compound & case & method & remark & shortest bond from the adsorbed Al to the surface's N [Å] \\
\hline
H-covered AlN(000$\bar{1}$) surface & reaction AlCH3(g) → AlCH3* (adsorption of a growth species), 0.75 ML H (per top-layer atom), cell area 1.00 nm² & r2SCAN+rVV10 & includes a rearrangement of the surface & 1.98 \\